Computed values

BaSrBi6 [P4/mmm]; GGA-PBE (remark: without LO-TO splitting); highest zone-center phonon 110 cm-1
EuGaO3 [C2/m], +0.8% uniaxial strain along [100]; PET-OMat-S (machine-learned potential); volume 14.4 Å³/atom